Calculated properties

HSE run on α-Al2O3 (space group R-3c), Hf on Al's site next to N on O's site, charge -1, spin 1/2, about C1 symmetry, nucleus: O with 3 Al at 1.79 to 1.99 Å and 1 Hf at 2.08 Å, 2.08 Å from the atom with the most spin finished: isotropic ¹⁷O hyperfine coupling a = 2.48 MHz, axial ¹⁷O hyperfine coupling b (A∥ = a + 2b) = -5.75 MHz, net spin on the atom (in its Voronoi cell) = 0.071 electrons, net p spin on the atom (in its PAW sphere) = 0.013 electrons
HSE run on monoclinic zirconium(IV) oxide, Hf substitutional on Zr adjacent to an Y substitutional on Zr, charge +1, spin 1, about C1 symmetry, nucleus: O with 2 Zr at 2.12 to 2.14 Å, 1 O at 2.26 Å and 1 Y at 2.26 Å, 2.65 Å from the atom with the most spin finished: isotropic ¹⁷O hyperfine coupling a = -33.0 MHz, axial ¹⁷O hyperfine coupling b (A∥ = a + 2b) = -38.1 MHz, quadrupole coupling eQVzz/h of ¹⁷O = -8.72 MHz, field-gradient asymmetry η = 0.17, net spin on the atom (in its Voronoi cell) = 0.487 electrons, net s spin on the atom (in its PAW sphere) = 0.011 electrons